## L12 InMg3
r²SCAN results
density: 3.51 g/cm³
energy above competing phases: -7 meV/atom
cohesive energy: 1.99 eV/atom
states at Fermi level: 0.37 per eV per atom

## LaAuO2 [R-3m]
r²SCAN results
density: 7.87 g/cm³
energy above competing phases: 61 meV/atom
cohesive energy: 5.63 eV/atom

## tellurium dioxide [P3_121]
r2SCAN+rVV10 results
density: 5.81 g/cm³
energy above competing phases: 8 meV/atom
cohesive energy: 3.85 eV/atom
experiment: TeO2 (P41212): density 5.9 g/cm³, cohesive energy 3.57 eV per atom (heats of formation)

## SrCdNbN3 (strontium cadmium niobium nitride) [Cc]
r²SCAN results
density: 5.45 g/cm³
energy above competing phases: 43 meV/atom
cohesive energy: 4.79 eV/atom

## Br5ClCsRb [R3m]
r2SCAN+rVV10 results
density: 4.03 g/cm³
energy above competing phases: 22 meV/atom
cohesive energy: 2.41 eV/atom

## Bi2GeSe3Te [R3m]
r2SCAN+rVV10 results
density: 7.17 g/cm³
energy above competing phases: 44 meV/atom
cohesive energy: 3.13 eV/atom

## TlYSe2 (thallium yttrium selenide) [R-3m]
r2SCAN+rVV10 results
density: 6.56 g/cm³
energy above competing phases: -57 meV/atom
cohesive energy: 4.63 eV/atom
experiment: TlYSe2 (monoclinic): density 6.34 g/cm³ (X-ray)

## intermetallic CuZn3 [Pnma]
r²SCAN results
density: 8.18 g/cm³
energy above competing phases: 9 meV/atom
cohesive energy: 2.15 eV/atom
states at Fermi level: 0.22 per eV per atom